r2SCAN+rVV10 run on bare Ru(0001) slab, reaction [C8H17O3P]H* + RuO4 → [C8H17O3P]ORuO2(OH)* at a full inhibitor layer of octylphosphonic acid (bound by OctPO3H2 → PC8H18O3* + ½ H2; 5.7 per nm²), 1.57 nm² supercell finished: reacting H-O distance at the transition state = 1.08 Å, reacting C-O distance at the transition state = 2.35 Å, reacting C-H distance at the transition state = 1.53 Å
r2SCAN+rVV10 run on amorphous Al2O3 with 7.2 OH per nm², reaction O-H* + MoO2(acac)2 → O-MoO2(acac)* + Hacac (MoO2(acac)2 = bis(acetylacetonato)dioxomolybdenum) at a full inhibitor layer of acetylacetone (enol) (bound by Hacac + OH* → C5H7O2* + H2O; 3.6 per nm²), 1.11 nm² cell (remark: one patch of a glass that a learned potential made; the slab has a lower form) finished: reacting H-O distance at the transition state (shorter of two) = 0.98 Å, reacting H-O distance at the transition state (longer of two) = 1.74 Å, reacting Mo-O distance at the transition state (shortest of 3) = 2.17 Å, reacting Mo-O distance at the transition state (longest of 3) = 2.86 Å